First-principles data

Within r2SCAN+rVV10, wurtzite Ga0.75Sc0.25N with Gd on 16.7% of the cation sites (stress-free, one quasi-random Ga28Sc12Gd8N48 cell) is found to have a volume per cation site of 26.09 Å³, a c/a ratio of 1.540 and a mean internal parameter u of 0.3935.
Within LC-ωPBE-D3(BJ)/SMD//B3LYP-D4 with no outer waters, the aqueous conversion of [Co(C6H5O7)(OH)(H2O)2]²⁻ (distorted octahedral, quartet, ligand bound by 1 alcohol OH and 2 carboxyl O, protonated at coordinated alcohol O) to [Co(C6H5O7)(OH)]²⁻ (tetrahedral, quartet, ligand bound by 1 alcohol OH and 2 carboxyl O, protonated at coordinated alcohol O) (balanced by liquid water; ligand, in any protonation state: citrate) (remark: not checked against measurements) is found to have a standard Gibbs energy change at 25 °C of -5.4 kJ/mol.
V_O defect in the interface region of a-HfO2 on a-Al2O3 (3.1 Å into the amorphous Al2O3 from interface 2, at a site bonded to 3 Al) was studied in DFT-HSE06 (remark: one site in one model; a metastable level; this method missed its lab check; includes rebonding), where its vertical level above valence band of amorphous HfO2 (charge +1 to 0) equals 5.19 eV, its relaxation energy after the vertical transition (charge +1 to 0) equals 1.65 eV, its vertical level above valence band of amorphous HfO2 (charge 0 to +1) equals 1.28 eV, its relaxation energy after the vertical transition (charge 0 to +1) equals 2.26 eV and its mass-weighted displacement ΔQ between the charge states (+1/0) equals 7.0 amu^½ Å.
Within PBE0-D3(BJ), the gas-phase reaction Hf(OEt)4 + H2O → Hf(OH)(OEt)3 + EtOH (remark: not checked against measurements; the saddle lies below the separated products; the reactants first form a complex; the barrier from the reactants' complex may be much higher) is found to have an activation enthalpy at 298 K (one step, from separated reactants) of -14.8 kJ/mol and an activation entropy at 298 K and 1 bar (one step, from separated reactants) of -176 J/(mol K).
Within ωB97M-V/C-PCM//B3LYP-D4, the aqueous cleavage of the Si-Ge bond of SiH(GeH3)(OH)-GeH3 (a cluster model of SiGe) by HF (3 further explicit waters, etchant at 1 mol/L, associative path) (remark: this method missed its lab check; in ωB97M-V/SMD it lies below a neighboring minimum, so is no barrier from that side) is found to have a Gibbs energy of the third transition state relative to the separated reactants (2 H transfers, 25 °C) of 59.6 kJ/mol.
the gas-phase dissociative ionization e⁻ + Hf(MeCp)2Me → Hf(MeCp)2 + CH3⁺ + 2 e⁻ was studied in ωB97M-V//ωB97X-D3(BJ) (remark: not checked against measurements; a ground state's spin is unsure), where its thermochemical threshold energy at 0 K equals 13.10 eV.
Within r2SCAN+rVV10, polar orthorhombic (Pca21) Hf0.5Zr0.5O2 with Sc on 6.25% of the cation sites and compensating vacancies on 1.56% of the O sites ((001) film at +1% biaxial strain, one quasi-random Hf15Zr15Sc2O63 cell, single domain, axis 1 the long one and 3 along the polarization as counted from fluorite) (remark: not checked against measurements) is found to have a piezoelectric constant d33,f of a clamped film (along its normal) of -4.31 pm/V.
The reaction P-O + H2 → P-H + H-O of one molecule with one P-O bond in borophosphosilicate glass (BPSG) with 3 B and 2 P atoms per 14 Si atoms (Si28B6P4O75 cell) (mean over 3 typical bonds) was studied in r2SCAN+rVV10 (remark: this method missed its lab check on reaction energies; the glass is a bond-switching model), where its reaction energy (from the free gas and the empty glass, negative if favourable) equals 0.39 eV.
Within RPBE on r2SCAN+rVV10 geometries, the short-circuited Rh/KNbO3/Rh heterostructure (tetragonal P4mm film, all layers (001)-oriented) (17 cation planes thick, ending in NbO2, fcc Rh strained to fit the film, abrupt single-domain model) (remark: the same calculation in r2SCAN+rVV10 missed its lab check; sensitive to the k-mesh; carriers spilled into the film in r2SCAN+rVV10, so barriers and fields reflect a pinned band edge, not the interface; includes any change in the interface's bonding) is found to have a change in the electron barrier on polarization switching (pointing away from the electrode minus toward it) of 0.58 eV.
An O atom (bonded to 2 Si at 1.63 to 1.65 Å with an angle of 150°; 1.7 Å from the defect's centre; 0.1 Å into the amorphous SiO2 from the Si/SiO2 interface at the channel's lower face) at a Si dangling bond (backed by two Si and one O) (charge 0; spin moment 1 μB; 0.5 Å into the Si from the Si/SiO2 interface at the channel's lower face) in a stack of Al2O3-on-SiO2 dielectric stack on the (001) surface of silicon was studied in PBEsol ΔSCF on HSE06 geometries (remark: atoms' shifts narrowly missed their lab check; one small model of the interface), where its initial-state part of the O 1s shift (relative to the same atom without the defect) equals 0.13 eV and its final-state (screening) part of the O 1s shift (relative to the same atom without the defect) equals -0.19 eV.
Within LAK on r2SCAN geometries, an In atom (neighbours O at 2.04, 2.06, 2.07 and 2.08 Å; nearest metal Ga at 2.93 Å; 2.25 Å from the defect) at an O vacancy (charge +1; the missing O was bonded to 3 In; nearest metals In at 2.0 Å, In at 2.2 Å, In at 2.3 Å, In at 3.1 Å and In at 3.6 Å) in amorphous In-Ga-Zn-O (In:Ga:Zn = 10:1:1) (remark: not checked against measurements; a learned potential made the glass; it may ionize in a larger cell; the isotropic part lacks core polarization; this form is never the stable one in HSE06) is found to have an isotropic ¹¹⁵In hyperfine coupling of 291 MHz, a principal ¹¹⁵In hyperfine value (smallest in size) of 270 MHz, a principal ¹¹⁵In hyperfine value (middle in size) of 274 MHz and a principal ¹¹⁵In hyperfine value (largest in size) of 331 MHz.
Within transition-state theory on HSE06-D3(BJ)//r2SCAN+rVV10, MoO2Cl2 adsorbed on a full inhibitor layer of (dimethylamino)trimethylsilane (bound by SiMe3(NMe2) + H* → SiC3H9* + C2H7N; 2.0 per nm²), less one molecule per cell, on β-Si3N4(0001) with 6.0 OH and 6.0 NH per nm² (1.50 nm² cell) (remark: not checked against measurements; the slab has a lower form; with estimated vibrations) is found to have a Arrhenius activation energy of molecular desorption (400 °C) of 0.87 eV, a log10 of the rate constant of molecular desorption in s⁻¹ (250 °C) of 8.6, a log10 of the rate constant of molecular desorption in s⁻¹ (400 °C) of 10.5 and a log10 of the rate constant of molecular desorption in s⁻¹ (550 °C) of 11.7.
the gas-phase ion-pair formation e⁻ + OsS2 → OsS⁺ + S⁻ + e⁻ was studied in r2SCAN-D4//ωB97X-D3(BJ) (remark: not checked against measurements; a ground state's spin is unsure), where its thermochemical threshold energy at 0 K equals 11.40 eV.
the gas-phase reaction ZrF4(C2H4) → ZrF4 + C2H4 was studied in a collision-limit estimate on PBE0-D3(BJ) (remark: not checked against measurements; at the collision or kT/h limit), where its log10 of an upper bound on the high-pressure rate constant in s⁻¹ (200 °C) equals 13.0.
Vanadium substituting for Ga in ZnGaInO4 (space group P2/m) (Ga and Zn ordered in rows, charge +2, atom: Zn with 5 O at 1.96 to 2.27 Å, 3.4 Å from the defect) was studied in PBEsol ΔSCF on r2SCAN geometries (remark: such values missed their lab check, which had only other elements), where its core-level Zn 2p binding-energy shift (relative to the perfect crystal) equals 0.78 eV.
Within harmonic transition-state theory on RPBE//rev-vdW-DF2, Ru(PF3)3* dissociation to Ru(PF3)2* + PF3* on RuAl(100)-Al (remark: the barrier may be too low, as DFT didn't follow the whole path) is found to have a log10 of the forward rate constant in s⁻¹ (200 °C) of 0.9, a log10 of the forward rate constant in s⁻¹ (300 °C) of 3.2 and a log10 of the forward rate constant in s⁻¹ (400 °C) of 4.8.
Within DFT-PBEsol, GaN (wurtzite), Ca content 16.7% and Hf content 16.7% of cation sites ((0001) film at -2% biaxial strain, one quasi-random Ga32Ca8Hf8N48 cell) (remark: the same calculation in HSE06 missed its lab check) is found to have a calculated band gap (counting any defect levels) of 1.34 eV.
Within RPBE, the hop of a host Sc atom into an adjacent Sc vacancy in ScSi (space group Cmcm) (3.49 Å jump with fractional vector -0.5, -0.22, -0.5) (remark: not checked against measurements) is found to have an energy barrier of 2.08 eV.
a vacuum-separated HfO2 (101) slab containing 16 cation planes and constructed from the non-centrosymmetric orthorhombic structure (space group Pca2_1) (polar axis c, bare, faces named by its polarization as cut) was studied in r2SCAN on r2SCAN+rVV10 geometries (remark: not checked against measurements), where its energy of the crystal that it was cut from relative to the bulk monoclinic (P21/c) phase equals 61.7 meV per cation.
the gas-phase reaction Y(NiPr2)3 → YH(NiPr2)2 + iPrN=CMe2 was studied in transition-state theory on r2SCAN-D4//PBE0-D3(BJ) (remark: not checked against measurements; the saddle lies below the separated products), where its log10 of the high-pressure rate constant in s⁻¹ (200 °C) equals 1.9, its log10 of the high-pressure rate constant in s⁻¹ (300 °C) equals 5.0 and its log10 of the high-pressure rate constant in s⁻¹ (400 °C) equals 6.2.
The removal of one surface atom as InBr(g) on initially clean InP(110) with 4.1 adsorbed HBr molecules per nm² (1.47 nm² cell) was studied in r2SCAN+rVV10 (remark: not checked against measurements; an upper bound), where its removal energy (at the easiest site found, with any ligands taken from the surface) equals 3.57 eV.
Within RPBE, the Pt–vacancy pair moving on the Ru sublattice in Ru (path: the lowest for long-range travel within one plane) (remark: a rival form or path lies close; the same calculation in PBEsol missed its lab check) is found to have a migration volume (positive if pressure raises the barrier) of 3.0 Å³, a slope of the migration barrier with tensile biaxial strain in the (001) plane of -77 meV/%, a slope of the migration barrier with tensile strain under uniaxial stress along [100] (minimum over orientations) of -55 meV/% and a slope of the migration barrier with tensile strain under uniaxial stress along [100] (maximum over orientations) of 24 meV/%.
Within rev-vdW-DF2//r2SCAN+rVV10, the reaction Si(nPr)(OMe)3 → Si(nPr)(OMe)2* + OMe* (Si(nPr)(OMe)3 = trimethoxy(propyl)silane) on amorphous TiO2 with 4.1 OH/nm² (1.46 nm² cell) (remark: not checked against measurements; one patch of a glass that a learned potential made) is found to have a reaction energy (from the separated reactants to the adsorbed products) of -1.31 eV.
gaseous VO(OH)2 (name: dihydroxooxovanadium) was studied in binary-encounter-Bethe (BEB) theory on Hartree-Fock orbitals with an ωB97M-V threshold (remark: not checked against measurements; its ionization threshold is unsure; Hartree-Fock's electronic state may differ from DFT's), where its peak total electron-impact ionization cross section equals 7.97 Å² and its electron energy at the peak of the ionization cross section equals 100 eV.
AlNaGe (space group P4/nmm) (r2SCAN structure) was studied in LAK + Boltzmann transport with a constant mean free path (remark: the same calculation in r2SCAN missed its lab check; so anisotropic that a polycrystal's value can lie far from the mean), where its apparent carrier density from the size of the mean Hall coefficient at 295 K equals 0.0372 ×10²² cm⁻³ and its Hall mobility at 295 K per nm of mean free path equals 18.1 cm²/(V s).
Within PBE0-D3(BJ)/SMD//B3LYP-D4 with no outer waters and a literature proton hydration energy, the aqueous half-reaction [SnF2(H2O)4]²⁺ + 2 e⁻ ⇌ [SnF2(H2O)] + 3 H2O (remark: the same calculation in ωB97M-V/SMD missed its lab check; the method's mean absolute error on like measurements is 0.38 V) is found to have a standard reduction potential vs SHE of 0.83 V.
F migration by the interstitial mechanism in TiSi (space group Pnma) was studied in PBEsol on rescaled r2SCAN geometries (remark: not checked against measurements), where its migration barrier for diffusion in three dimensions (without zero-point energy) equals 1.55 eV and its migration barrier for diffusion in three dimensions (with zero-point energy from r2SCAN) equals 1.54 eV.
Within DD-r2SCAN, Tc on Ga's site in beta-Ga2O3 (space group C2/m) (on the Ga site with 6 O neighbours at a mean 2.00 Å, net spin 3 μB at charge +1 and 2 μB at charge 0) (remark: the host also self-traps holes; such values missed their lab check) is found to have an emission width at 0 K (hole capture at charge 0) of 0.55 eV.
Within ωB97M-V/SMD//B3LYP-D4, the wet-etch step in which H2SO4 in water breaks the Al-N bond of the AlN cluster model Al(OH)2(H2O)-NHAl(OH)2(H2O) (3 further explicit waters, etchant at 1 mol/L, its parts already together, a path on which the metal first binds the new group) (remark: this method missed its lab check; includes the metal's uptake of water; the metal may hold too few waters; forms with a further bridge, which can be much lower, were left out) is found to have an electronic energy of the reactant complex relative to the separated reactants of -105.1 kJ/mol, an electronic energy of the first transition state relative to the separated reactants (Al-O forms and H transfer) of -104.9 kJ/mol, an electronic energy of the intermediate relative to the separated reactants (with the bond whole and a new group other than water on the metal) of -189.4 kJ/mol, an electronic energy of the second transition state relative to the separated reactants (Al-N breaks) of -78.6 kJ/mol and an electronic energy of the product complex relative to the separated reactants of -165.0 kJ/mol.
The reaction SiH2(NEt2)2 → C8H21N2Si* + H* (by C-H scission; SiH2(NEt2)2 = bis(diethylamino)silane) on bare Cu(111) (1.48 nm² cell) was studied in r2SCAN+rVV10, where its C-H distance at the transition state (a bond that the reaction breaks) equals 1.75 Å and its lower bound on the transition state's imaginary frequency equals 723 cm-1.
Within RPBE ΔSCF on r2SCAN+rVV10 geometries, a C atom (bonded to 3 H and C) of intact adsorbed EtCOOH on pristine rhodium (111) substrate (coverage 1.01 per nm²) (remark: not checked against measurements; the hole is probably overscreened in this small cell; a charge-transfer final state, so the main line may lie higher) is found to have a core-level C 1s binding-energy shift (relative to C bonded to 3 H and C in gaseous EtCOOH, after adding the adsorbate-free surface's work function) of -0.32 eV.
Within r2SCAN+rVV10, a free-standing ZrO2 slab (parent phase: non-polar orthorhombic Pbcn, orientation: (011), cation layers: 8) (indexed on a 5.0 × 5.6 × 5.2 Å cell, with 2 H2O taken up on each face per 38 Å² cell) (remark: not checked against measurements; the Pbcn crystal isn't quite a minimum; it may have no barrier to the lower form; sensitive to the arrangement of H; only metastable; the k-mesh can miss a band edge) is found to have an ionisation energy (mean of both faces) of 7.00 eV, an electron affinity (mean of both faces) of 2.39 eV and a calculated band gap (counting any surface states) of 4.60 eV.